Task: estimate the r2SCAN+rVV10 result for a short-circuited Pt(111)/wurtzite AlN(0001)/Pt(111) capacitor (8 cation planes thick, fcc Pt strained to fit the film, single domain, with 1/3 F added for each outermost cation at its top interface, polarized away from the top interface, planes counted from the interface that the polarization points away from) (remark: not checked against measurements; an interface reacted).
Answer: local density of states at the Fermi energy in cation plane 7 0.0030 per eV per cation and local density of states at the Fermi energy in cation plane 8 0.0070 per eV per cation

Q: What does r2SCAN+rVV10 give for a shorted capacitor of tetragonal (P4mm) PbZr0.5Ti0.5O3 (001) between Ir(001) electrodes (17 cation planes thick, ending in (Zr,Ti)O2, ordered alloy, fcc Ir strained to fit the film, abrupt single-domain model, planes counted from the interface that the polarization points away from) (remark: not checked against measurements)?
A: The local density of states at the Fermi energy in cation plane 7 is 1.1e-06 per eV per cation, the local density of states at the Fermi energy in cation plane 8 is 2.2e-06 per eV per cation, the local density of states at the Fermi energy in cation plane 9 is 9.8e-07 per eV per cation, the local density of states at the Fermi energy in cation plane 10 is 1.3e-05 per eV per cation, the local density of states at the Fermi energy in cation plane 11 is 2.5e-05 per eV per cation and the local density of states at the Fermi energy in cation plane 12 is 0.00013 per eV per cation.

Q: What does r2SCAN+rVV10 give for a shorted capacitor of polar (Pca21) Hf0.5Zr0.5O2 (001) between Zr-ended ZrB2(0001) electrodes (8 cation planes thick, ordered alloy, AlB2-type ZrB2 strained to fit the film, abrupt single-domain model, polarization counted from cubic fluorite, polarized from bottom to top, with one O moved from the film's outermost layer into the electrode at the top interface, one per 79 Å², neutral cell, planes counted from the interface that the polarization points away from) (remark: not checked against measurements; the moved atom left the layer that it was put in; the film became distorted at an interface)?
A: The local density of states at the Fermi energy in cation plane 7 is 0.12 per eV per cation and the local density of states at the Fermi energy in cation plane 8 is 0.21 per eV per cation.

Q: What does r2SCAN+rVV10 give for a short-circuited Pt(111)/wurtzite Al0.67Sc0.33N(0001)/Pt(111) capacitor (8 cation planes thick, ordered alloy with zigzag chains of the rarer cation, fcc Pt strained to fit the film, abrupt single-domain model, polarized from bottom to top, with one added N atom in the layer of cation plane 4 from the bottom, one per 55 Å², neutral cell, planes counted from the interface that the polarization points away from) (remark: not checked against measurements)?
A: The local density of states at the Fermi energy in cation plane 7 is 0.011 per eV per cation and the local density of states at the Fermi energy in cation plane 8 is 0.017 per eV per cation.

Task: estimate the r2SCAN+rVV10 result for a shorted capacitor of polar (Pca21) Hf0.5Zr0.5O2 (001) between Ti-ended TiN(111) electrodes (8 cation planes thick, ordered alloy, rock-salt TiN strained to fit the film, abrupt single-domain model, polarization counted from cubic fluorite, with Mo in place of the metal of the electrode's first plane at its top interface, polarized toward the top interface, planes counted from the interface that the polarization points away from) (remark: not checked against measurements).
Answer: local density of states at the Fermi energy in cation plane 7 0.0040 per eV per cation and local density of states at the Fermi energy in cation plane 8 0.078 per eV per cation

Q: What does r2SCAN+rVV10 give for a wurtzite AlN(0001) thin film sandwiched between TiC(110) electrodes under short-circuit conditions (8 cation planes thick, rock-salt TiC strained to fit the film, single domain, planes counted from the interface that the polarization points away from) (remark: not checked against measurements; an electrode reconstructed; an interface reacted)?
A: The local density of states at the Fermi energy in cation plane 7 is 0.0044 per eV per cation and the local density of states at the Fermi energy in cation plane 8 is 0.020 per eV per cation.

Task: estimate the r2SCAN+rVV10 result for a shorted capacitor of wurtzite Al0.67Sc0.33N (0001) between Mo(110) electrodes (8 cation planes thick, ordered alloy with zigzag chains of the rarer cation, bcc Mo strained to fit the film, abrupt single-domain model, with Sc in place of all the outermost cations at its top interface, polarized away from the top interface, planes counted from the interface that the polarization points away from) (remark: not checked against measurements).
Answer: local density of states at the Fermi energy in cation plane 7 0.013 per eV per cation and local density of states at the Fermi energy in cation plane 8 0.061 per eV per cation

Q: What does r2SCAN+rVV10 give for a short-circuited Al(111)/wurtzite Al0.86Sc0.14N(0001)/Al(111) capacitor (8-cation-plane alloy film, zigzag-chain minority-cation order, Al (fcc) strained to match, abrupt contacts, single-domain state, planes indexed from the contact P points away from) (remark: not checked against measurements; an electrode reconstructed)?
A: The local density of states at the Fermi energy in cation plane 7 is 0.0055 per eV per cation and the local density of states at the Fermi energy in cation plane 8 is 0.039 per eV per cation.